First-principles data

crystal, system, functional, remark, optical dielectric constant along the a axis, b-axis optical permittivity, high-frequency dielectric constant along c
perovskite SrTiO3 with 1 Na for Sr and 1 Nb for Ti in 8 formula units, "one quasi-random cell, stress-free, space group Cm, pseudocubic axes a ≤ b ≤ c", DFT (LDA), the same calculation in PBEsol on the r2SCAN+rVV10 structure missed its lab check, 6.15, 6.14, 6.14
"CaO:Ba (rock salt, 8 Ba_Ca in 16 f.u.)", "single stress-free SQS cell, P1, axes a_pc ≤ b_pc ≤ c_pc", DFT-PBEsol, the same calculation in PBEsol on the r2SCAN+rVV10 structure missed its lab check, 4.22, 4.24, 4.22
a (111) superlattice of perovskite BaTiO3 and BaSnO3, "1 and 1 cation planes in turn, stress-free, space group Fm-3m, pseudocubic axes a ≤ b ≤ c", PBEsol on r²SCAN+rVV10 geometries, this method missed its lab check, 5.36, 5.36, 5.36
rock-salt CaO with 8 Be for Ca in 16 formula units, "one quasi-random cell, stress-free, space group P1, pseudocubic axes a ≤ b ≤ c", PBEsol on r²SCAN+rVV10 geometries, this method missed its lab check; the rock-salt cell is probably only metastable; the rock-salt cell is partly reconstructed, 3.28, 3.32, 3.32
In-doped anatase TiO2 with 1 In on the Ti sublattice and 1 Li at interstitial sites per 16 f.u., "stress-free P1 structure, lowest-energy arrangement identified, parent anatase axes, a ≤ b", DFT-PBEsol, the same calculation in PBEsol on the r2SCAN+rVV10 structure missed its lab check; functionals give different space groups, 6.56, 6.51, 6.02
anatase TiO2 co-doped with 1 Al and 1 V on Ti sites per 16 formula units, "stress-free Pm cell, most stable ordering found, in the frame of the ideal anatase cell with a ≤ b", DFT-PBEsol, the same calculation in PBEsol on the r2SCAN+rVV10 structure missed its lab check, 6.76, 6.68, 6.28
"(Nd, Al) co-substituted perovskite SrTiO3 (4 Nd on Sr sites and 4 Al on Ti sites per 8 formula units)", "a single unstressed quasirandom cell of Cc symmetry, pseudocubic lattice parameters a ≤ b ≤ c", DFT-PBEsol, the same calculation in PBEsol on the r2SCAN+rVV10 structure missed its lab check, 5.16, 5.30, 5.30
"SrO:Ba (rock salt, 2 Ba_Sr in 16 f.u.)", "one quasi-random cell, stress-free, space group Fmmm, pseudocubic axes a ≤ b ≤ c", DFT-PBEsol, the same calculation in PBEsol on the r2SCAN+rVV10 structure missed its lab check, 3.93, 3.93, 3.93
rutile-type TiO2 with 1 Ga and 1 P substituted on the Ti sublattice per 16-formula-unit cell, "lowest-energy configuration found, relaxed to zero stress, space group P1, parent rutile axes with a ≤ b", DFT-PBEsol, the same calculation in PBEsol on the r2SCAN+rVV10 structure missed its lab check; the rutile cell can't hold a distortion that may lower it, 6.30, 6.36, 7.61
"(Sc, F) co-substituted perovskite BaTiO3 (1 Sc on Ti sites and 1 F on O sites per 8 formula units)", "lowest-energy configuration found, zero stress, space group Cm, pseudocubic axes with a ≤ b ≤ c", DFT-PBEsol, the same calculation in PBEsol on the r2SCAN+rVV10 structure missed its lab check, 5.75, 5.75, 5.38